When a neutral N interstitial in cubic AgCo$_{4}$Hf (space group F$\bar{4}$3m) (24-atom cell) is calculated with HSE, the density of electronic states g(E) within roughly 0.4 eV on either side of the Fermi level is 0.335 states/eV per atom, the spin polarisation of the electronic states near the Fermi level is -0.29 %, the total magnetic moment per cell is 27.06 μB and the maximum spin magnetic moment on a single atom is 2.089 μB.
We ran r²SCAN+rVV10 on A15 Nb$_{3}$Te and found that its density of electronic states g(E) within roughly 0.4 eV on either side of the Fermi level is 0.474 states/eV per atom.